Simulation summary

crystal & space group & case & theory & remark & result \\
\hline
In6GaAlP8 & R3m & neutral In vacancy (site 2 of 6), 48-atom cell & r²SCAN & - & average displacement of first-nearest-neighbor atoms away from the defect site -0.218 Å; largest host-atom relaxation distance 0.262 Å \\
Ca3SnSe4 (calcium tin selenide) & P4/mmm & - & r2SCAN+SOC & - & formation enthalpy -1.83 eV/atom \\
CsRbCaCl4 (cesium rubidium calcium chloride) & I4mm & (100) face, 10.6 Å thick & GGA-PBEsol & - & calculated bandgap 4.88 eV \\
Cd2SeTe & Pmc21 & (110) face, 11.5 Å thick & MACE-MPA-0 (machine-learned potential) & - & surface energy per unit area 0.17 J m-2 \\
W2C & Pbcn & Cr substituting for W, 1 in 16 & HISS & - & electronic density of states near the Fermi level (within about 0.4 eV) 0.379 states/eV per atom \\
Au-Cu-Zn compound Au4Cu3Zn & C2/m & Cd(Cu) defect (next to 8 Au and 4 Zn), 1/12 substitution & BEEF-vdW & doubtful: it includes the strain energy of another functional's geometry & substitution energy 0.07 eV \\
Ag-Al compound Ag8Al3 & C2/m & (100) face, 8.8 Å thick & EAM (force field) & - & surface energy per unit area 1.08 J m-2 \\
TaNbGe4 (tantalum niobium germanide) & C2/m & (100) face, 8.5 Å thick & r2SCAN+SOC & doubtful: it includes the strain energy of another functional's geometry & surface energy per unit area 1.29 J m-2 \\
HgZn7SeTe7 & Pm & Bi(Te) defect (site 3 of 7), 1/14 substitution & r²SCAN & - & lattice parameter along the a axis 7.427 Å; lattice parameter b 4.319 Å; c-axis lattice parameter 14.31 Å; average distance from the dopant site to its 4 nearest neighbors 2.702 Å; relative change in volume per atom 0.140 % \\
Ca2TiSiSe2O12 & C2 & - & HSE & - & calculated density 4.067 g/cm^3; average distance from each atom to its closest neighbor 1.855 Å; lattice parameter along the a axis 11.22 Å; lattice parameter b 8.435 Å; c-axis lattice parameter 4.830 Å; β (conventional cell) 115.3 degrees \\
TaRu2Ge (tantalum ruthenium germanide) & I4/mmm & - & HSE & - & calculated bandgap 0.00 eV \\
Zr-Mn-Rh compound Zr4MnRh3 & P4/mmm & (110) face, 6.8 Å thick & GGA-PBEsol & - & calculated bandgap 0.00 eV \\
Au-Cu-In-Sn compound AuCuIn2Sn4 & P3m1 & In(Sn)[0] defect (next to 3 Cu), 32 atoms per supercell, pure elements as reference & SG4 & doubtful: it includes the strain energy of another functional's geometry & energy of formation 0.10 eV \\
LiAg2PSe4 & I-42m & - & GGA-PBEsol & - & formation enthalpy -0.29 eV/atom \\
Ru-Pt-Cu-Al compound RuPt2CuAl8 & P422 & - & r2SCAN+rVV10 & doubtful: the cells may differ in a second way, such as a distortion that only some of them made, so their differences needn't come from the stated change & electronic density of states near the Fermi level (within about 0.4 eV) 0.416 states/eV per atom \\
LaPt4CuGa2 & R-3m & (11-20) surface, 6.4 Å film & r²SCAN & - & surface energy per unit area 1.36 J m-2 \\
iron dititanate & P-1 & N(O) defect (next to 2 Fe and 2 Ti), 1/20 substitution & BEEF-vdW & doubtful: it includes the strain energy of another functional's geometry & substitution energy 3.24 eV \\
SrZn2F6 (strontium zinc fluoride) & C2/m & Vac(Zn)[0] defect, 36 atoms per supercell, pure elements as reference & MACE-MPA-0 (machine-learned potential) & - & energy of formation 6.28 eV \\
ScFeSi & I4/mmm & - & GGA-PBEsol & - & min. optical phonon freq. at Γ (imag. as negative) 184.2 cm⁻¹ \\
Ca-Pd-In compound Ca4PdIn & C2/c & (001) face, 11.2 Å thick & PET-MAD-S 1.6 (machine-learned potential) & - & surface energy per unit area 0.72 J m-2 \\
Sc-Zr-Ru-Co compound ScZrRuCo & F-43m & (110) face, 4.5 Å thick & GGA-PBEsol & - & surface energy per unit area 1.93 J m-2 \\
Sr-Ag compound Sr4Ag & Pm-3m & Vac(Ag)[0] defect, supercell of 35 atoms & r²SCAN & - & average displacement of first-nearest-neighbor atoms away from the defect site -0.056 Å; largest host-atom relaxation distance 0.056 Å \\
La-Ti-Zn compound LaTi2Zn9 & R-3m & - & r2SCAN+rVV10 & - & electronic density of states near the Fermi level (within about 0.4 eV) 0.391 states/eV per atom; spin polarisation of the electronic states near the Fermi level -9.07 %; max. atomic spin moment m_s 1.220 Bohr magnetons \\
tetragonal bismuth oxychloride & - & nanosheet, number of layers: 1 & rev-vdW-DF2 & - & orientationally averaged effective hole mass (harmonic average) 0.827 m₀ \\